vdW-DF2 run on ordered Zn₀.₅Cd₀.₅O in P4/mmm, under uniaxial strain of +3.6% in the [001] direction finished: lowest optical phonon at the zone centre (negative if imaginary) = -173.7 cm⁻¹
DFT-PBEsol run on CaNiSi3 in I4mm finished: lowest optical phonon at the zone centre (negative if imaginary) = 150.6 cm⁻¹, resistivity from phonons at 300 K (in the basal plane) = 14.65 μΩ cm, resistivity from phonons at 300 K (along c) = 25.17 μΩ cm, electron-phonon coupling constant λ = 0.376, electrons' mean free path at 300 K = 9.434 nm
DFT-PBEsol run on Cd2Mg2SeTe3 in P3m1 finished: lowest optical phonon at the zone centre (negative if imaginary) = 23.12 cm⁻¹
DFT-PBEsol run on Zn₃CaSeTeS₂ in Pmm2 finished: lowest optical phonon at the zone centre (negative if imaginary) = 40.89 cm⁻¹
vdW-DF2 run on AlIn₃P₃Sb in Pmm2 finished: lowest optical phonon at the zone centre (negative if imaginary) = 55.06 cm⁻¹
DFT-HSE06 run on NiWO4 in P2/c, +2% biaxial strain in the (001) plane (remark: not the ground state) finished: lowest optical phonon at the zone centre (negative if imaginary) = 88.79 cm⁻¹
DFT-r2SCAN run on Ru₃TiTa in Cmcm finished: lowest optical phonon at the zone centre (negative if imaginary) = 76.89 cm⁻¹
DFT-PBEsol run on ordered Cd₀.₅Hg₀.₅Se in R3m finished: lowest optical phonon at the zone centre (negative if imaginary) = 20.31 cm⁻¹